Calculated properties

Within DFT (r2SCAN), Y₃NiRu (Pmmn) is found to have a R at λ = 450 nm of 53 %, a R at λ = 550 nm of 56 %, a R at λ = 633 nm of 56 % and a R at λ = 650 nm of 57 %.
SrPdSn₄ (Cmcm) was studied in DFT (r2SCAN), where its R at λ = 450 nm equals 65 %, its R at λ = 550 nm equals 66 %, its R at λ = 633 nm equals 72 % and its R at λ = 650 nm equals 72 %.
TaSiAs (P4/nmm) was studied in DFT (r2SCAN), where its R at λ = 450 nm equals 51 %, its R at λ = 550 nm equals 48 %, its R at λ = 633 nm equals 47 % and its R at λ = 650 nm equals 47 %.
Fe₂Ni₅Al (I4/mmm) was studied in DFT (r2SCAN), where its R at λ = 450 nm equals 61 %, its R at λ = 550 nm equals 63 %, its R at λ = 633 nm equals 62 % and its R at λ = 650 nm equals 62 %.
Within DFT (r2SCAN), V5Si3 (I4/mcm) is found to have a R at λ = 450 nm of 50 %, a R at λ = 550 nm of 52 %, a R at λ = 633 nm of 54 % and a R at λ = 650 nm of 54 %.
Rh₂Zn₃ (P4/m) was studied in DFT (r2SCAN), where its R at λ = 450 nm equals 50 %, its R at λ = 550 nm equals 55 %, its R at λ = 633 nm equals 58 % and its R at λ = 650 nm equals 58 %.
Within DFT (r2SCAN), Y₄BiN₃ (P6₃/mmc) is found to have a R at λ = 450 nm of 19 %, a R at λ = 550 nm of 39 %, a R at λ = 633 nm of 49 % and a R at λ = 650 nm of 51 %.
LaZr₃ (P4/mmm) was studied in DFT (r2SCAN), where its R at λ = 450 nm equals 63 %, its R at λ = 550 nm equals 64 %, its R at λ = 633 nm equals 68 % and its R at λ = 650 nm equals 69 %.
Within DFT (r2SCAN), MoPt3Si4 (Pnma) is found to have a R at λ = 450 nm of 45 %, a R at λ = 550 nm of 43 %, a R at λ = 633 nm of 44 % and a R at λ = 650 nm of 43 %.
Within DFT (r2SCAN), V7Ge (Pm-3) is found to have a R at λ = 450 nm of 55 %, a R at λ = 550 nm of 62 %, a R at λ = 633 nm of 63 % and a R at λ = 650 nm of 63 %.
Within DFT (r2SCAN), Mn5Si3-type Zr5Si3 (P63/mcm) is found to have a R at λ = 450 nm of 52 %, a R at λ = 550 nm of 49 %, a R at λ = 633 nm of 53 % and a R at λ = 650 nm of 53 %.
Hf₄GaC₂Te (P6̄m2) was studied in DFT (r2SCAN), where its R at λ = 450 nm equals 41 %, its R at λ = 550 nm equals 45 %, its R at λ = 633 nm equals 53 % and its R at λ = 650 nm equals 54 %.
Within DFT (r2SCAN), CaPd₂Sb (R3̄m) is found to have a R at λ = 450 nm of 27 %, a R at λ = 550 nm of 47 %, a R at λ = 633 nm of 59 % and a R at λ = 650 nm of 61 %.
Within DFT (r2SCAN), Mg4PdAu3 (R-3m) is found to have a R at λ = 450 nm of 80 %, a R at λ = 550 nm of 85 %, a R at λ = 633 nm of 82 % and a R at λ = 650 nm of 81 %.
Within DFT (r2SCAN), Ca₂YAu₃ (Cmmm) is found to have a R at λ = 450 nm of 37 %, a R at λ = 550 nm of 47 %, a R at λ = 633 nm of 72 % and a R at λ = 650 nm of 73 %.
Within DFT (r2SCAN), Y₂Rh₄Sn₃ (Cmce) is found to have a R at λ = 450 nm of 47 %, a R at λ = 550 nm of 53 %, a R at λ = 633 nm of 53 % and a R at λ = 650 nm of 53 %.
Within DFT (r2SCAN), Ca₅RhPd₄ (P4/mmm) is found to have a R at λ = 450 nm of 50 %, a R at λ = 550 nm of 65 %, a R at λ = 633 nm of 69 % and a R at λ = 650 nm of 69 %.
ordered CuSe₀.₅S₀.₅ (I4̄2d) was studied in DFT (r2SCAN), where its R at λ = 450 nm equals 24 %, its R at λ = 550 nm equals 80 %, its R at λ = 633 nm equals 86 % and its R at λ = 650 nm equals 87 %.
Within DFT (r2SCAN), Y₃Ni₂Al₉ (Immm) is found to have a R at λ = 450 nm of 52 %, a R at λ = 550 nm of 54 %, a R at λ = 633 nm of 54 % and a R at λ = 650 nm of 54 %.
Within DFT (r2SCAN), LaAu₄In (F4̄3m) is found to have a R at λ = 450 nm of 58 %, a R at λ = 550 nm of 58 %, a R at λ = 633 nm of 66 % and a R at λ = 650 nm of 67 %.
Within DFT (r2SCAN), Ca₂Mg₄Zn₃ (C2/m) is found to have a R at λ = 450 nm of 75 %, a R at λ = 550 nm of 78 %, a R at λ = 633 nm of 77 % and a R at λ = 650 nm of 77 %.
Within DFT (r2SCAN), Nb4NiAs (P4/mcc) is found to have a R at λ = 450 nm of 55 %, a R at λ = 550 nm of 59 %, a R at λ = 633 nm of 60 % and a R at λ = 650 nm of 61 %.
Ba₂YB₁₈ (P4/mmm) was studied in DFT (r2SCAN), where its R at λ = 450 nm equals 29 %, its R at λ = 550 nm equals 25 %, its R at λ = 633 nm equals 20 % and its R at λ = 650 nm equals 19 %.
Within DFT (r2SCAN), CaTiIr₂Ga (I4̄m2) is found to have a R at λ = 450 nm of 53 %, a R at λ = 550 nm of 48 %, a R at λ = 633 nm of 47 % and a R at λ = 650 nm of 49 %.